Computed values

HSE06 gives CuAgHgSiS4 (space group Pc) a calculated band gap of 1.69 eV.
r²SCAN gives the (110) Ni2AgCuIn8 surface (space group P422) (13.9 Å thin film) a calculated band gap of 0.00 eV.
r²SCAN gives SrNiGe2 (space group R-3m) a calculated band gap of 0.00 eV.
HSE06 gives the (10-10) Y3PtPd2In3 surface (space group P-62m) (6.6 Å thin film) a calculated band gap of 0.00 eV.
PBEsol predicts that the (100) Fr4OCl2 surface (space group I4/mmm) (14.5 Å thin film) has a calculated band gap of 0.40 eV.
HSE06 predicts that LiCN (space group Pnma) has a calculated band gap of 7.48 eV.
HSE03 gives a slab model of the (100) surface of Zr2ZnIn (~11 Å thick ({110} of the parent tetragonal lattice), outermost In replaced by Sn) a calculated band gap of 0.00 eV.
LDA gives Ba8Ca (space group I4/mmm) a calculated band gap of 0.00 eV.